DFT results

With transition-state theory on HSE06-D3(BJ)//r2SCAN+rVV10 with a ωB97M-V cluster correction, we obtain for the etch step (*O)2SiF2 + HF(g) + NH3(g) → (*O)SiF3 + *OH + NH3(g) (HF breaking the Si-O back bond, with NH3 as the proton's relay; once the site has reacted with 1 HF) on α-quartz SiO2(10-10) with 7.6 vicinal silanols per nm² (1.31 nm² cell) (remark: r2SCAN+rVV10 missed its lab check on barriers; a lower path may exist; a proton is already shared or passed in the adsorbed state; the products lie above the transition state) a log base 10 of the per-second reaction rate constant of the adsorbed species at 25 °C of -4.5, a log base 10 of the per-second reaction rate constant of the adsorbed species at 250 °C of 3.1 and a log base 10 of the per-second reaction rate constant of the adsorbed species at 600 °C of 7.2. With transition-state theory on r2SCAN+rVV10, we obtain for the etch step (*Ge)2(*GeH)Ge(SH) + HF(g) + H2O(g) → (*Ge)(*GeH)GeF(SH) + *GeH + H2O(g) (HF breaking the Ge-Ge back bond, with H2O as the proton's relay) on half-SH, half-H terminated Ge(100)-(2×1) surface (one of each per dimer, every SH on the same side of the row) (site Ge, bonds at the start: S 2.26 Å, Ge 2.45 Å, Ge 2.46 Å, Ge 2.50 Å, 1.28 nm² cell) (remark: this method missed its lab check on barriers) a log10 of the kinetic constant in s⁻¹ for the adsorbed molecule passing over the barrier at 25 °C of -18.2, a log10 of the kinetic constant in s⁻¹ for the adsorbed molecule passing over the barrier at 250 °C of -5.6 and a log10 of the kinetic constant in s⁻¹ for the adsorbed molecule passing over the barrier at 600 °C of 1.1. Calculations on the reaction N-GaMe2* + N2H4 → N-GaMe(NHNH2)* + CH4 (co-reactant's ligand exchange; following N-H* + GaMe3 → N-GaMe2* + CH4; the grafted Ga is bonded to one N and one NH2 of the surface) on β-Si3N4(0001) with 6.0 NH2 and 6.0 NH per nm² (1.50 nm² cell) with transition-state theory on HSE06-D3(BJ)//r2SCAN+rVV10 with a ωB97M-V cluster correction (remark: r2SCAN+rVV10 missed its lab check on barriers) yield a base-10 log of the elementary-step rate constant, in s⁻¹, from the adsorbed initial state at 100 °C of -7.9, a base-10 log of the elementary-step rate constant, in s⁻¹, from the adsorbed initial state at 200 °C of -3.5, a base-10 log of the elementary-step rate constant, in s⁻¹, from the adsorbed initial state at 300 °C of -0.5 and a base-10 log of the elementary-step rate constant, in s⁻¹, from the adsorbed initial state at 400 °C of 1.5.